When zinc-blende gallium(III) antimonide (F-43m) is calculated with DFT-PBEsol, the Vickers hardness (empirical model) is 4.607 GPa, the longitudinal sound speed in the polycrystalline material is 4.053 km s⁻¹, the polycrystalline transverse sound velocity is 2.340 km s⁻¹ and the θ$_D$ from elastic constants is 253.1 K. In the lab, GaSb (F-43m) shows a microindentation hardness of 4.48 GPa, a longitudinal speed of sound of 4.3 km/s, a transverse speed of sound of 2.52 km/s and a Debye temperature of 266 K.